DFT results

According to r2SCAN+rVV10//rev-vdW-DF2, chd adsorbed on Rh(111) precovered with 1.9 (EtCp) per nm² (1.57 nm² cell, chd: 1,3-cyclohexadiene) (remark: the same calculation in rev-vdW-DF2 missed its lab check on clean surfaces; the slab's lower magnetic state isn't used; the clean surface's cell may differ in width) has an adsorption energy penalty vs. the clean surface (positive = weaker binding) of 0.45 eV.
At the rev-vdW-DF2 level, Ru(dmbd)(CO)3 adsorbed on Ru(10-15) precovered with 5.9 NH per nm² (1.69 nm² cell, dmbd: 2,3-dimethylbutadiene) (remark: this method missed its lab check on clean surfaces; the layer rearranges into a higher form than its reference, and a lower one may exist; an adsorbed state may be short-lived; it may split as it lands; the search may have missed a lower arrangement of the layer) shows an adsorption energy penalty vs. the clean surface (positive = weaker binding) of 1.81 eV.
According to optB88-vdW//rev-vdW-DF2, Ir(Me-amd)(CO)2 adsorbed on Ir(111) precovered with 7.4 Si per nm² (1.61 nm² cell, Me-amd: N,N'-dimethylacetamidinate) (remark: the same calculation in rev-vdW-DF2 missed its lab check on clean surfaces; the surface itself rearranges; it binds differently on the clean surface) has an adsorption energy penalty vs. the clean surface (positive = weaker binding) of 0.25 eV.